Simulation summary

Na2Ba2UO2S4 [P-1] was studied in r²SCAN, where its rms displacement along one axis at 298 K (Na) equals 0.165 Å, its rms displacement along one axis at 298 K (Ba) equals 0.106 Å, its rms displacement along one axis at 298 K (U) equals 0.083 Å, its rms displacement along one axis at 298 K (O) equals 0.109 Å and its rms displacement along one axis at 298 K (S) equals 0.119 Å.